Calculated properties

crystal  symmetry  method  magnetic moment [μ_B/atom]
Pb2InBr4Cl  I4/mcm  r²SCAN+rVV10  0.00